crystal, symmetry, method, result
TaNb2W2V, Cmmm, DFT-r2SCAN, electron-phonon interaction constant lambda 0.719; electron mean free path at room temperature 5.116 nm
IrCuZnGa intermetallic, I-4m2, PET-OMAD-S (machine-learned potential), average volume per atom 13.2 Å³/atom